Simulation summary

| Formula | Case | Theory | Result |
|---|---|---|---|
| clean Mo(110) surface | reaction MoO2Cl2 → MoO2Cl* + Cl* at a full inhibitor layer of HCOOH (bound by HCOOH → CHO2* + ½ H2; 7.2 per nm²), slab cell with a surface area of 1.54 nm² | r2SCAN+rVV10 | atoms-in-molecules (AIM) charge of the reacting Cl atom at the transition state -0.62 e |
| W(110) with 0.9 Cl per nm² on its terrace | etch step *WOCl2 + *Cl → WOCl3(g) (the W is an adatom, and takes Cl from the terrace), 1.13 nm² cell | r2SCAN+rVV10 | atomic charge of the reacting Cl atom at the transition state from Bader analysis -0.62 e |